When CuNiAuO4 (Imma) is calculated with DFT-HSE06, the computed gap of one spin is 1.99 eV.
We ran DFT-HSE06 on Ba$_{8}$O$_{18}$Pd$_{4}$Sc$_{3}$ (Pm$\bar{3}$m) and found that its computed gap of one spin is 2.30 eV.